Computed values

GeSi5C6 in No. 156 (uniaxial strain ε = -1.5% along [11-20]) was studied in HSE06@PBE, where its computed electronic band gap equals 2.4 eV.
ordered Cs0.75Rb0.25F in No. 65 was studied in r2SCAN+D3(BJ) (remark: doubtful), where its hole effective mass (harmonic mean over directions) equals 2.131 m₀.
Within PBEsol, KBi2 in No. 227 ((001) in-plane biaxial strain of +1.2%) (remark: doubtful) is found to have a DOS within ~0.2 eV of E_F of 0.605 states/eV per atom.
Within MACE-MPA-0 (machine-learned potential), Ag2PbAsI in P3m1 is found to have a wavenumber of the lowest-lying optical phonon at the Brillouin zone centre (negative if imaginary) of 24.80 cm^-1.
In3GaTe2Se2 in No. 156 ((0001) in-plane biaxial strain of -2.4%) was studied in PBE+D3(BJ), where its mean atomic volume equals 30 Å^3/atom.
Within GFN1-xTB (tight binding), BN in No. 187 is found to have a second-order elastic constant C33 of 9.91 GPa and a second-order elastic constant C44 of 0.39 GPa.
Within r2SCAN, MnB2 in P6/mmm (-3.6% biaxial strain in the (11-20) plane, other dimensions held) (remark: not the ground state) is found to have a magnetic moment of 0.7 μB per atom. Experimentally, unstrained MnB2 (AlB2 type, P6/mmm) has a saturation moment per atom of 0.0833 μB (bulk magnetic measurements).
Within PBEsol, Mg5ZnO6 in No. 12 (+4.5% shear, axes [001] and [010]) is found to have a computed smallest direct gap of 3.804 eV.